crystal & functional & remark & energy of dissociation at 0 K [eV] \\
\hline
the gas-phase dissociation SiH2ClI⁻ → SiH2I + Cl⁻ & ωB97M-V//ωB97X-D3(BJ) & not checked against measurements & 1.81 \\
H atom loss from the rearranged gas-phase V(O)H$_{2}$⁺ ion to give V(O)H⁺ & ωB97M-V//ωB97X-D3(BJ) & not checked against measurements & 3.26 \\
gas-phase dissociation TiCl3(OPh)⁺ → TiCl2(OPh) + Cl⁺ & ωB97M-V//ωB97X-D3(BJ) & not checked against measurements & 8.19 \\
gas-phase dissociation MnCpF⁻ → MnCp⁻ + F & ωB97M-V//ωB97X-D3(BJ) & not checked against measurements; a ground state's spin is unsure; the ion may have a lower form & 4.95 \\
gas-phase dissociation MoCl3(OtBu)⁺ → MoCl2(OtBu)⁺ + Cl & ωB97M-V//ωB97X-D3(BJ) & not checked against measurements & 3.21 \\
anion dissociation (MoO$_{2}$HCl⁻ → MoO$_{2}$Cl⁻ + H, gas phase) & ωB97M-V//ωB97X-D3(BJ) & not checked against measurements; a ground state's spin is unsure & 2.94 \\
gas-phase dissociation Te(SiMe3)2⁺ → Te(SiMe3)⁺ + SiMe3 & ωB97M-V//ωB97X-D3(BJ) & not checked against measurements & 3.61 \\
gas-phase dissociation TiCpMe3⁻ → TiMe3⁻ + Cp & ωB97M-V//ωB97X-D3(BJ) & not checked against measurements; a ground state's spin is unsure & 3.92 \\
gas-phase dissociation LiMe⁺ → Li⁺ + CH3 & ωB97M-V//ωB97X-D3(BJ) & not checked against measurements & 0.58 \\
anion dissociation (GeBrI⁻ → GeBr⁻ + I, gas phase) & ωB97M-V//ωB97X-D3(BJ) & not checked against measurements & 3.07 \\
IrO + F⁺ dissociation channel of isolated IrOF⁺ & ωB97M-V//ωB97X-D3(BJ) & not checked against measurements; a ground state's spin is unsure & 11.99 \\
the gas-phase dissociation InMe(SiMe3)⁻ → In(SiMe3)⁻ + CH3 & ωB97M-V//ωB97X-D3(BJ) & not checked against measurements & 2.18 \\